Compound	Space group	Case	Functional	Remark	Result
CoGdPbSi<sub>2</sub>	Ama2	-	DFT-HSE06	doubtful: it includes the strain energy of another functional's geometry	formation energy -0.22 eV per atom
C<sub>7</sub>Nb<sub>2</sub>Ta<sub>3</sub>V<sub>2</sub>	R3m	+0.8% uniaxial deformation along [0001]	PET-OMAD-S (machine-learned potential)	-	volume 10.4 Å³ per atom
La<sub>2</sub>NiO<sub>6</sub>V	R-3	-	r2SCAN+rVV10	-	largest spin moment on one atom 1.639 μB
Al<sub>4</sub>CuTi<sub>2</sub>	R-3m	using the Pt<sub>2</sub>CuAl<sub>4</sub> cell parameters	mBEEF	-	computed band gap 0.00 eV
GaCoF6	R-3	-	DFT-PBEsol	-	formation energy -2.14 eV per atom
Ba<sub>3</sub>Fe<sub>2</sub>Se<sub>9</sub>Sr	P3m1	at 6 GPa	DFT-HSE06	not the ground state	computed band gap 0.00 eV
HfPd	P4/nmm	+3% isotropic strain within the (110) plane	PET-OMat-S (machine-learned potential)	-	energy relative to the unstrained cell 22.47 meV/atom; mean in-plane stress, positive in tension 6.141 GPa
Cl<sub>6</sub>MoNi	R-3	-	DFT-HSE06	-	computed band gap 1.18 eV